DFT results

According to r2SCAN meta-GGA, CuIn2WO4 (P1) (remark: the magnetic order is undecided) has a net magnetic moment of 0.03 μB/atom.
At the r2SCAN+rVV10 level, Li26AgBi9 (P6_3/mcm) shows a shear modulus of 22.8 GPa and a Young's modulus of 54 GPa.
According to r2SCAN meta-GGA, Y2BO3N (P3m1) has a shear modulus of 25 GPa and a Young's modulus of 71 GPa.
At the r2SCAN+rVV10 level, CrNbRuSe6 (C2/m) shows a net magnetic moment of 0.00 μB/atom.
According to r2SCAN+rVV10, AgBi3 (P-1) has a density of 9.90 g/cm³, an energy above competing phases of 28 meV/atom, a cohesive energy of 2.67 eV/atom and a states at Fermi level of 0.18 per eV per atom.
According to r2SCAN+U+rVV10, Cu3Fe3Sc5CrO15 (P31m) has a density of 4.60 g/cm³ and an energy above competing phases of 45 meV/atom.
According to r2SCAN meta-GGA, Ga2TeF4 (P2_1/c) has a volume of 18.1 Å³/atom.
At the r2SCAN meta-GGA level, Al(N3)3 (R-3) shows a bulk modulus of 12 GPa.
According to r2SCAN meta-GGA, MnIrAl (P4/mmm) has a largest atomic moment of 3.77 μB, a magnetisation of 0.00 T, a size of the spin polarisation at Fermi level of 0.00 % and a lead of parallel spins over the best other order of -177 meV per magnetic atom.
According to r2SCAN meta-GGA, Ti2Ge3SiF18 (P-1) has a formation energy of -3.02 eV/atom.
According to r2SCAN+rVV10, LuY3Cu4Ge4 (P6_3mc) has a formation energy of -0.76 eV/atom.
At the r2SCAN meta-GGA level, LiScMg2Cr4Si4 (Pm) shows a shear modulus of 47 GPa and a Young's modulus of 119 GPa.
According to r2SCAN meta-GGA, MgFe3AlZrO9 (P3c1) has a density of 4.73 g/cm³, an energy above competing phases of 114 meV/atom and a cohesive energy of 5.81 eV/atom.
According to r2SCAN meta-GGA, Ca3LaMnBi5 (P4mm) has a net magnetic moment of 0.06 μB/atom.
At the r2SCAN+rVV10 level, Bi2FeTe5 (P1) shows a volume of 33.6 Å³/atom.
According to r2SCAN meta-GGA, Mo3In (Pm-3n) has a density of 10.14 g/cm³, a cohesive energy of 4.69 eV/atom and a states at Fermi level of 0.501 per eV per atom.